First-principles data

Calculations on gaseous SiCl(SH) (name: chloro(sulfanyl)silicon) with binary-encounter-Bethe (BEB) theory on Hartree-Fock orbitals with an ωB97M-V threshold (remark: not checked against measurements) yield a total electron impact ionisation cross-section at 70 eV of 10.3 Å², a total electron impact ionisation cross-section at 100 eV of 9.62 Å², a total electron impact ionisation cross-section at 200 eV of 7.18 Å², a total electron impact ionisation cross-section at 500 eV of 4.01 Å² and a total electron impact ionisation cross-section at 1000 eV of 2.38 Å².

Calculations on gaseous Mo(NtBu)2(NH2)2 (name: diamidobis(tert-butylimido)molybdenum) with binary-encounter-Bethe (BEB) theory on Hartree-Fock orbitals with an ωB97M-V threshold (remark: not checked against measurements; Hartree-Fock's electronic state may differ from DFT's) yield a total electron impact ionisation cross-section at 70 eV of 34.1 Å², a total electron impact ionisation cross-section at 100 eV of 33.5 Å², a total electron impact ionisation cross-section at 200 eV of 26.9 Å², a total electron impact ionisation cross-section at 500 eV of 15.9 Å² and a total electron impact ionisation cross-section at 1000 eV of 9.68 Å².

With binary-encounter-Bethe (BEB) theory on Hartree-Fock orbitals with an ωB97M-V threshold, we obtain for gaseous SiF2(OEt) (name: ethoxodifluorosilicon) (remark: not checked against measurements) a total electron impact ionisation cross-section at 70 eV of 10.2 Å², a total electron impact ionisation cross-section at 100 eV of 10.4 Å², a total electron impact ionisation cross-section at 200 eV of 8.93 Å², a total electron impact ionisation cross-section at 500 eV of 5.57 Å² and a total electron impact ionisation cross-section at 1000 eV of 3.47 Å².

With binary-encounter-Bethe (BEB) theory on Hartree-Fock orbitals with an ωB97M-V threshold, we obtain for gaseous N2H (name: diazenyl radical) (remark: not checked against measurements) a total electron impact ionisation cross-section at 70 eV of 3.36 Å², a total electron impact ionisation cross-section at 100 eV of 3.42 Å², a total electron impact ionisation cross-section at 200 eV of 2.89 Å², a total electron impact ionisation cross-section at 500 eV of 1.77 Å² and a total electron impact ionisation cross-section at 1000 eV of 1.10 Å².